{"compound": "otherwise H-terminated Si(001)-(2×1)", "system": "reaction SiHCl3(g) → SiCl3* + H* (dissociative adsorption) at the two atoms of one dimer (bare Si and bare Si), surface cell area 2.36 nm²", "method": "transition-state theory on rev-vdW-DF2//r2SCAN+rVV10", "remark": "r2SCAN+rVV10 missed its lab check on barriers", "log10 k (s⁻¹) for barrier crossing from the adsorbed state, 800 °C": 10.3, "log10 k (s⁻¹) for barrier crossing from the adsorbed state, 1000 °C": 10.5}
{"compound": "otherwise clean Si(001)-(2×1) with a Ge top layer", "system": "reaction Ge2H5* → GeH2* + GeH3* (decomposition of an adsorbed fragment; the group's GeH3 moves to a surface Ge atom that is three or more bonds from its site, and its Ge atom bonds to a surface Ge atom that is bonded to its site) at the two atoms of one dimer (Ge-Ge2H5 and Ge-H), surface cell area 2.36 nm²", "method": "transition-state theory on HSE06-D3(BJ)//r2SCAN+rVV10", "remark": "r2SCAN+rVV10 missed its lab check on barriers; a lower path may exist; other bonds change too", "log10 k (k in s⁻¹) at 400 °C": -3.3, "log10 k (k in s⁻¹) at 600 °C": 0.7, "log10 k (k in s⁻¹) at 800 °C": 3.2, "log10 k (k in s⁻¹) at 1000 °C": 5.0}
{"compound": "hydroxylated (101) surface of α-cristobalite SiO2, 4.9 OH nm⁻², all single silanols", "system": "reaction O-Ru(EtCp)* + N2H4 → O-Ru(NHNH2)* + EtCpH (co-reactant's ligand exchange; following O-H* + Ru(EtCp)(dmpd) → O-Ru(EtCp)* + Hdmpd; the grafted Ru is bonded to one O and one OH of the surface; dmpd = 2,4-dimethylpentadienyl), surface cell area 1.63 nm²", "method": "transition-state theory on r2SCAN+rVV10", "remark": "this method missed its lab check on barriers; a spin crossing wasn't calculated; the products lie above the transition state; the reference surface relaxed to a lower form", "log10 k (s⁻¹) for barrier crossing from the adsorbed state, 100 °C": -8.3, "log10 k (s⁻¹) for barrier crossing from the adsorbed state, 200 °C": -4.0, "log10 k (s⁻¹) for barrier crossing from the adsorbed state, 300 °C": -1.2, "log10 k (s⁻¹) for barrier crossing from the adsorbed state, 400 °C": 0.8}